Simulation summary

low-density non-crystalline InGaZnO4 (mass density 5.24 g/cm³), O atom (bonded to 3 In; 3.81 Å from the defect) at an O vacancy holding one H (charge +1; as H on metal; the missing O was bonded to 1 In, 1 Ga and 1 Zn; nearest metals Zn at 1.9 Å, In at 2.2 Å, Zn at 2.7 Å, Ga at 2.9 Å and In at 3.2 Å) / HSE06 on r2SCAN geometries (remark: such values missed their lab check; a learned potential made the glass) / oxygen-17 quadrupolar coupling C_Q: 4.95 MHz